According to r²SCAN, In4BiSb2Se (I-42m) has a theoretical density of 5.728 g cm⁻³, an average nearest-neighbor distance of 2.821 Å, an a-axis length of 6.606 Å, a unit-cell parameter c of 13.16 Å, a mean bond length at the Sb site for 4-fold coordination of 2.860 Å and a mean bond length at the Bi site for 4-fold coordination of 2.927 Å.